| compound | system | method | remark | Fermi contact term of the ⁶⁹Ga nucleus [MHz] | smallest-magnitude principal value of the ⁶⁹Ga hyperfine tensor [MHz] | ⁶⁹Ga hyperfine tensor eigenvalue of second-largest magnitude [MHz] | ⁶⁹Ga HFC tensor principal value of greatest magnitude [MHz] |
|---|---|---|---|---|---|---|---|
| amorphous Ga-Zn oxide (Ga:Zn = 5:1) | Ga atom (neighbours O at 1.82, 1.84, 1.85 and 1.88 Å; nearest metal Ga at 3.05 Å; 4.55 Å from the defect) at an O vacancy (charge +1; the missing O was bonded to 2 Ga and 1 Zn; nearest metals Ga at 1.5 Å, Zn at 2.3 Å, Ga at 2.4 Å, Ga at 3.0 Å and Zn at 3.5 Å) | LAK on r²SCAN geometries | not checked against measurements; a learned potential made the glass; the isotropic part lacks core polarization; this form is never the stable one in HSE06 | 60.7 | 57.0 | 57.6 | 67.5 |
| amorphous InGaZnO4 cooled from the melt at 270 K/ps | Ga atom (neighbours O at 1.82, 1.85, 1.86 and 1.91 Å; nearest metal In at 3.04 Å; 2.4 Å from the defect) at interstitial H (charge 0; as H on metal; nearest metals Zn at 1.7 Å, Ga at 2.4 Å, Zn at 2.5 Å, Ga at 2.8 Å and In at 3.0 Å) | HSE06 on r²SCAN geometries | a learned potential made the glass; the structure isn't a minimum in HSE06; this method's Ga and In couplings were 30 to 70% too small in two measured radicals; the isotropic part lacks core polarization; this form is never the stable one in HSE06 | -50.4 | -48.2 | -51.1 | -51.9 |
| amorphous Ga2O3 | Ga atom (neighbours O at 1.87, 1.90, 1.97, 2.02 and 2.07 Å; nearest metal Ga at 2.96 Å; 4.14 Å from the defect) at an O vacancy (charge +1; the missing O was bonded to 3 Ga; nearest metals Ga at 1.7 Å, Ga at 2.0 Å, Ga at 2.3 Å, Ga at 3.1 Å and Ga at 3.2 Å) | DFT-r2SCAN | not checked against measurements; a learned potential made the glass; this method's Ga and In couplings were 30 to 70% too small in two measured radicals; the isotropic part lacks core polarization; this form is never the stable one in HSE06 | 75.7 | 73.7 | 73.8 | 79.7 |
| non-crystalline In–Ga–Zn oxide with [In]:[Ga]:[Zn] = 1:4:1 | Ga atom (neighbours O at 1.83, 1.86, 1.86 and 1.89 Å; nearest metal Ga at 2.82 Å; 2.0 Å from the defect) at an O vacancy (charge +1; the missing O was bonded to 1 In and 2 Ga; nearest metals Ga at 1.8 Å, Ga at 2.0 Å, In at 3.1 Å, Ga at 3.2 Å and Zn at 3.3 Å) | DFT-r2SCAN | not checked against measurements; a learned potential made the glass; this method's Ga and In couplings were 30 to 70% too small in two measured radicals; the isotropic part lacks core polarization; this form is never the stable one in HSE06 | 103 | 91.0 | 94.0 | 125 |
| gallium zinc oxide (amorphous, 1 Ga per 1 Zn) | Ga atom (neighbours O at 1.84, 1.84, 1.86 and 1.89 Å; nearest metal Ga at 3.04 Å; 4.73 Å from the defect) at an O vacancy (charge +1; the missing O was bonded to 2 Ga and 1 Zn; nearest metals Ga at 1.9 Å, Ga at 1.9 Å, Ga at 3.5 Å, Ga at 3.6 Å and Zn at 3.6 Å) | HSE06 on r²SCAN geometries | not checked against measurements; a learned potential made the glass; the structure isn't a minimum in HSE06; this method's Ga and In couplings were 30 to 70% too small in two measured radicals; the isotropic part lacks core polarization; this form is never the stable one in HSE06 | 48.5 | 45.1 | 45.2 | 55.3 |
| indium gallium oxide (amorphous, 1 In per 5 Ga) | Ga atom (neighbours O at 1.80, 1.85 and 1.87 Å; nearest metal Ga at 2.90 Å; 1.66 Å from the defect) at an O vacancy (charge +1; the missing O was bonded to 3 Ga; nearest metals Ga at 1.7 Å, Ga at 1.9 Å, Ga at 2.2 Å, Ga at 3.4 Å and Ga at 3.5 Å) | HSE06 on r²SCAN geometries | not checked against measurements; a learned potential made the glass; this method's Ga and In couplings were 30 to 70% too small in two measured radicals; the isotropic part lacks core polarization; this form is never the stable one in HSE06 | 944 | 891 | 896 | 1044 |
| gallium zinc oxide (amorphous, 2 Ga per 1 Zn) | Ga atom (neighbours O at 1.86, 1.89 and 1.91 Å; nearest metal Zn at 2.80 Å; 2.72 Å from the defect) with the most spin in its sphere at an O vacancy holding one H (charge 0; as H on metal; the missing O was bonded to 2 Ga and 1 Zn; nearest metals Zn at 1.9 Å, Ga at 2.0 Å, Ga at 2.5 Å, Ga at 2.7 Å and Ga at 3.2 Å) | DFT-r2SCAN | not checked against measurements; a learned potential made the glass; this method's Ga and In couplings were 30 to 70% too small in two measured radicals; the isotropic part lacks core polarization; this form is never the stable one in HSE06 | 3253 | 3181 | 3182 | 3396 |
| indium gallium oxide (amorphous, 1 In per 2 Ga) | Ga atom (neighbours O at 1.86, 1.90, 1.92, 1.98 and 2.07 Å; nearest metal Ga at 2.87 Å; 4.14 Å from the defect) at an O vacancy (charge +1; the missing O was bonded to 1 In and 2 Ga; nearest metals Ga at 1.5 Å, Ga at 2.1 Å, In at 2.2 Å, Ga at 3.4 Å and Ga at 3.4 Å) | DFT-r2SCAN | not checked against measurements; a learned potential made the glass; this method's Ga and In couplings were 30 to 70% too small in two measured radicals; the isotropic part lacks core polarization; this form is never the stable one in HSE06 | 14.4 | 12.7 | 13.1 | 17.4 |